DFT results

With r2SCAN meta-GGA, we obtain for interstitial O in amorphous In-Ga-Zn oxide (In:Ga:Zn = 1:1:4) (charge 0, as a peroxide ion, with O bonded to Zn at 2.00 Å, In at 2.20 Å, and O bonded to Zn at 1.97 Å, Zn at 1.99 Å) (remark: a learned potential made the glass) an O–O bond length of 1.496 Å, a highest harmonic vibrational frequency of the defect atoms (host fixed) of 857 cm^-1 and a ⟨q_Bader⟩ of those O atoms of -0.71 e.